Within PBEsol ΔSCF on r2SCAN+rVV10 geometries, a C atom (bonded to 3 H and Al) of intact adsorbed AlMe2Cl on bare (1̄11) surface of monoclinic HfO₂ (surface concentration Γ = 0.76 nm⁻²) (remark: not checked against measurements) is found to have a C 1s XPS chemical shift vs. gas-phase Al(CH3)2Cl (its C bonded to 3 H and Al) of -1.43 eV.

Within ωB97M-V/SMD//B3LYP-D4, Si-O hydrolysis aided by H₂PO₄⁻ (aqueous, SiO₂ modeled as the cluster Si(OH)F₂-OSiH₃) (extra explicit waters: 3, etchant: 1 M, mechanism: associative) (remark: this method missed its lab check) is found to have a ΔE(IM3, adduct) relative to separated reactants of -29.3 kJ mol⁻¹, a ΔE_elec of TS4 (Si–O cleavage) vs. separated reactants of -26.4 kJ mol⁻¹ and a ΔE_elec of the product complex vs. separated reactants of -47.9 kJ mol⁻¹.

An O atom (bonded to 1 In and 2 Zn; 3.93 Å from the defect) at an O vacancy holding two H (charge 0; as two H on metals; the missing O was bonded to 4 In; nearest metals In at 1.9 Å, In at 2.2 Å, In at 2.4 Å, In at 2.4 Å and Ga at 3.4 Å) in amorphous 3:1:2 indium-gallium-zinc oxide was studied in HSE06 on r2SCAN geometries (remark: such values missed their lab check; a learned potential made the glass), where its C_Q(¹⁷O) equals 4.47 MHz.

Within rev-vdW-DF2, the reaction SiCl* → Cl* + Si* on Si-terminated tetragonal MoSi2(112) precovered with 4.8 Si per nm² (cell cross-section 1.24 nm^2) (remark: not checked against measurements; an adsorbed state may be short-lived) is found to have a reaction energy at infinite separation of the adsorbed species of -0.13 eV.

Within r2SCAN+rVV10, the reaction O-H* + SiMe3(NHSiMe3) → O-SiMe2(NHSiMe3)* + CH4 (first ligand exchange) on a-SiO₂ slab with a surface OH concentration of 4.1 per nm² (slab area 1.45 nm² per cell) (remark: one patch of a glass that a learned potential made) is found to have a Si–O interatomic distance for the new bond in the product structure of 1.69 Å.

Within r²SCAN, a Mo-on-Cd substitution in zinc-blende CdS (F4̄3m) is found to have a Bader charge of the Mo atom in charge state +2 of 1.53 e and a Bader charge of the Mo atom in charge state +1 of 1.38 e.

Within r²SCAN, an O atom (bonded to 2 In and 2 Zn at 1.90 to 2.22 Å) in amorphous indium zinc oxide with an atomic In:Zn ratio of 1:3 (non-defective cell, melt-quench realization 1) (remark: such values missed their lab check; a learned potential made the glass) is found to have a C_Q(¹⁷O) of 1.25 MHz and an asymmetry parameter of the nuclear quadrupole interaction of 0.81.

Within ωB97M-V without VV10//ωB97X-D3(BJ), gaseous SbCl2(OEt) (name: dichloro(ethoxo)antimony) is found to have a permanent dipole moment of 1.61 D.